- La2FeAlO6 (R-3, #148): r²SCAN+U spacing between the uppermost valence band and the next one of like spin 0.00 eV
- SrAg2F6 (P21/m, #11): r2SCAN mean atomic spin moment of silver including its induced spin density 1 μ_B
- Mo2TeSeS2 (P3m1): r²SCAN+rVV10 distance between the nearest molybdenum and sulfur atoms 2.43 angstrom, distance between the nearest molybdenum and selenium atoms 2.52 angstrom, distance between the nearest molybdenum and tellurium atoms 2.68 angstrom
- La2PdAu (Pmc21, #26): r2SCAN mean atoms-in-molecules (AIM) basin volume for La 23.9 Å3, mean atoms-in-molecules (AIM) basin volume for Pd 28.3 Å3, mean atoms-in-molecules (AIM) basin volume for Au 30.5 Å3